{"formula": "monoclinic HfO2(010) between Pt(111) electrodes", "case": "Hf atom (bonded to 5 O at 1.96 to 2.69 Å and 1 Pt at 2.62 Å; 2.5 Å into the monoclinic HfO2(010) from the electrode's outer plane) in a stack", "xc": "r²SCAN ΔSCF", "remark": "atoms' shifts narrowly missed their lab check; one small model of the interface; the oxide's binding energies are probably too high", "E_B^F(Hf 4f, solid) − E_B^V(Hf 4f, HfF4 gas) [eV]": -9.62}
{"formula": "Mn substituting for Ti at the (011) twin boundary in C54 TiSi2", "case": "one solute atom per 1.13 nm², with a the shortest axis and c the longest", "xc": "PBEsol", "remark": "not checked against measurements", "Rice-Wang change in cleavage work per impurity atom (negative when embrittling), impurity at its minimum-energy site on either cleaved surface [eV]": -0.63}
{"formula": "an isolated pair of neutral Co and Mo atoms", "case": "lowest electronic state found, relative to the separate atoms", "xc": "scalar-relativistic LDA", "remark": "not checked against measurements", "interaction energy at a separation of 0.25 Å [eV]": 11443.5, "interaction energy at a separation of 0.3 Å [eV]": 7374.8, "interaction energy at a separation of 0.35 Å [eV]": 4930.5, "interaction energy at a separation of 0.4 Å [eV]": 3431.8, "interaction energy at a separation of 0.45 Å [eV]": 2444.0, "interaction energy at a separation of 0.5 Å [eV]": 1784.1}
{"formula": "cementite-type Pd3Si", "xc": "RPBE//rev-vdW-DF2", "remark": "counts from a falsely ferromagnetic state of an element", "formation energy from the elements [eV per atom]": -0.59, "experiment": "formation enthalpy -253 kJ/mol (298 K)"}
{"formula": "gaseous RhCp(PH3)", "case": "name: (cyclopentadienyl)(phosphine)rhodium", "xc": "r²SCAN-D4//ωB97X-D3(BJ)", "remark": "the singlet is spin-contaminated, so the true gap may differ much; a ground state's spin is unsure", "E_el(S = 0) − E_el(S = 1) [eV]": 0.14}
{"formula": "Ni at the fcc Cu Σ5 (210)[001] symmetric tilt GB", "case": "one segregated atom for every 0.86 nm² of boundary", "xc": "PBEsol", "remark": "only its sign in r2SCAN was checked against measurements", "Rice-Wang change in cleavage work per impurity atom (negative when embrittling), impurity at its minimum-energy site on either cleaved surface [eV]": 0.01}
{"formula": "gaseous TeF3", "case": "name: tellurium trifluoride", "xc": "B2GP-PLYP-D3(BJ)//ωB97X-D3(BJ)", "adiabatic electron affinity (AEA) [eV]": 2.99}
{"formula": "amorphous HfOF2", "case": "ligand transfer F* + SiCl4 → Cl* + SiFCl3, which hands Cl to a top Hf atom (originally bonded to 6 F), A = 1.39 nm² per surface cell", "xc": "HSE06-D3(BJ)//r²SCAN+rVV10", "remark": "r2SCAN+rVV10 missed its lab check on barriers; a higher saddle may lie on the way; one site of one small amorphous model", "intrinsic activation energy (relative to the adsorbed reactant) [eV]": 0.98, "transition-state energy relative to the separated reactants [eV]": 0.30, "activation energy of the reverse reaction, measured from the adsorbed products [eV]": 0.99, "overall barrier height with desorption, max(E_j − E_i) for state j after state i [eV]": 0.98}
{"formula": "RbGa7", "sg": "R-3m", "case": "r2SCAN structure", "xc": "r²SCAN+SOC", "(ρ₀λ)_a, constant mean free path [×10⁻¹⁶ Ω m²]": 35.5, "ρλ along the c axis at constant λ [×10⁻¹⁶ Ω m²]": 237, "ρ×λ figure of merit (constant mean free path, from the isotropic average of the conductivity tensor) [×10⁻¹⁶ Ω m²]": 49.5}
{"formula": "V2AlC (vanadium aluminum carbide)", "sg": "P6_3/mmc, no. 194", "case": "H bound to the C vacancy, hydrogen with 6 V in its first coordination shell", "xc": "r²SCAN", "remark": "not checked against measurements", "E_b of interstitial H to the vacancy (no ZPE, E_b > 0 for attraction) [eV]": 1.21, "interstitial H–vacancy binding energy including zero-point energy (positive = attractive) [eV]": 1.21}
{"formula": "Si (silicon)", "sg": "Fd-3m, no. 227", "case": "Si recoil, 4-fold coordinated by Si, 144 atoms in the cell, 0 K, knock-on direction ≈3° from [311] and 32° from an outward bond vector, Si atom 2.0 Å ahead and 1.2 Å off that line, one run with recoil energy 11.9 eV", "xc": "r²SCAN molecular dynamics", "ΔE_pot at 38.67 fs (relative to the pristine crystal) [eV]": 7.54, "ΔE_pot at 55.06 fs (relative to the pristine crystal) [eV]": 9.36}
{"formula": "hcp Ru(0001) / B20 PdAl(001) junction", "case": "stack order bottom → top, 15:4 coincidence-lattice match, strained by at most 1%, twist angle 7° between consecutive crystals' close-packed rows", "xc": "r²SCAN", "remark": "an idealized interface", "interplanar distance across the Ru/PdAl interface (Ru lower, PdAl upper) [Å]": 2.40, "shortest Ru-Al distance between the lower Ru and the upper PdAl [Å]": 2.40, "shortest Ru-Pd distance between the lower Ru and the upper PdAl [Å]": 2.55}
{"formula": "reaction MoO(acac)2* → Mo(acac)2* + O* on Mo(321)", "case": "acac: acetylacetonate", "xc": "harmonic transition-state theory on optB88-vdW//rev-vdW-DF2", "remark": "the same calculation in rev-vdW-DF2 missed its lab check on barriers", "log10 of the forward rate constant in s⁻¹ at 200 °C": 8.6, "log10 of the forward rate constant in s⁻¹ at 300 °C": 9.4, "log10 of the forward rate constant in s⁻¹ at 400 °C": 10.0, "base-10 logarithm of the per-site reverse rate constant in s⁻¹ at 300 °C and unit coverages": 7.3}
{"formula": "bare monoclinic HfO2(-111)", "case": "ordered monolayer of the carboxylic acid C12H24O3 (R-COOH → RCOO* + H*, R = 11-hydroxyundecyl, H* on a surface anion)", "xc": "optB88-vdW on rev-vdW-DF2 geometries", "remark": "this kind of calculation missed its lab check", "surface density that minimises the energy per molecule, of the two values 2.29 and 4.58 [molecules/nm²]": 2.29}
{"formula": "wurtzite Al0.75Sc0.25N doped with 8.33% B on the cation sites", "case": "(0001)-oriented film at +3% biaxial strain, single Al32Sc12B4N48 special quasirandom structure, monodomain", "xc": "LDA", "remark": "not checked against measurements", "elastic stiffness coefficient c11 (Voigt notation) [GPa]": 271, "elastic stiffness coefficient c12 (Voigt notation) [GPa]": 124, "elastic stiffness coefficient c13 (Voigt notation) [GPa]": 120, "elastic stiffness coefficient c33 (Voigt notation) [GPa]": 152, "elastic stiffness coefficient c44 (Voigt notation) [GPa]": 117}
{"formula": "interstitial Zn in organosilicate glass (SiCOH) with a CH3/Si ratio of 2/3", "case": "charge state +2, E_F at midgap, averaged over the lowest-energy site of each cell", "xc": "PBEsol on r²SCAN geometries", "remark": "not checked against measurements; the glass is a bond-switching model", "dissolution energy relative to bulk Zn [eV]": 3.54, "solution energy referenced to the isolated Zn atom [eV]": 1.96}